Pd [Fm-3m] by EAM (force field) → longitudinal sound speed in the polycrystalline material 4.658 km/s, S-wave velocity of the polycrystalline material 2.028 km/s, Θ_D (elastic) 278.2 K [experimental value: longitudinal speed of sound 4540 m/s (fcc, 293 K), transverse speed of sound 1900 m/s (fcc), Debye temperature 274 K (bulk value)]